Calculated properties

With r2SCAN, we obtain for LaMg2Cu2 (I4/mmm) a field gradient Vzz (La) of 2.95 ×10²¹ V/m², a field gradient's asymmetry (La) of 0.00, a quadrupole coupling size (La) of 14.7 MHz, a highest NQR line (La) of 3.15 MHz, a field gradient Vzz (Mg) of -0.86 ×10²¹ V/m² and a field gradient's asymmetry (Mg) of 0.00.